Computed values

[DFT (r2SCAN)] low-density amorphous structure of InGaZnO4 at 5.24 grams per cubic centimetre, 11 O atoms (those within 4 Å of the defect) at interstitial H (charge -1; as H on metal; nearest metals Zn at 1.8 Å, In at 1.9 Å, In at 2.8 Å, Ga at 2.8 Å and In at 3.1 Å) (remark: not checked against measurements; a learned potential made the glass; usually not the lowest form at this charge; without the cell's charged background, about 0.2 eV higher per unit of positive charge): average O 1s XPS binding-energy shift (initial-state approximation, referenced to the same atoms without the defect) = -0.03 eV